First-principles data

## B2 iron monosilicide (211), without spin polarization
r2SCAN meta-GGA results
surface energy σ: 2.32 J/m²

## Hg2PoTe in Pbam, (201) surface
r2SCAN+rVV10 results
surface energy σ: 0.27 J/m²

## VSBr (001) in P2_1/m, No. 11
r2SCAN+rVV10 results
surface energy σ: 0.14 J/m²

## CaTi4O9 (001) in P4/n, No. 85
r2SCAN meta-GGA results
surface energy σ: 0.41 J/m²

## W2Al4Si (20-1) in P2/m, No. 10
r2SCAN meta-GGA results
surface energy σ: 1.95 J/m²

## La2CuAlO6 (010) in P2_1/c, No. 14
r2SCAN+U results
surface energy σ: 1.44 J/m²

## Mn3GaN in Pm-3m, (100) surface
r2SCAN meta-GGA results
surface energy σ: 1.15 J/m²

## Ba21Bi8Br18 (210) in Fm-3m, No. 225
r2SCAN meta-GGA results
remark: may be polar
surface energy σ: 0.33 J/m²

## MnFeB (211) in Ima2, No. 46
r2SCAN meta-GGA results
surface energy σ: 2.41 J/m²

## Sc4Zr5S9 (20-21) in P-6m2, No. 187
r2SCAN+rVV10 results
surface energy σ: 1.53 J/m²

## YCoSi2 in Cmcm, (061) surface, no spin
r2SCAN meta-GGA results
surface energy σ: 1.68 J/m²

## PdSe2O7 (100) in I4/m, No. 87
r2SCAN+rVV10 results
surface energy σ: 0.33 J/m²

## cesium monosilicide (001) in I4_1/acd, No. 142
r2SCAN meta-GGA results
remark: may be polar
surface energy σ: 0.35 J/m²

## colquiriite-type LiCaFeF6 (2-1-14)
r2SCAN meta-GGA results
surface energy σ: 0.68 J/m²

## Mn3SiB in P-6m2, (20-21) surface
r2SCAN meta-GGA results
surface energy σ: 1.77 J/m²

## cobalt monosilicide (012) in P2_1/c, No. 14, without spin polarization
r2SCAN meta-GGA results
surface energy σ: 2.10 J/m²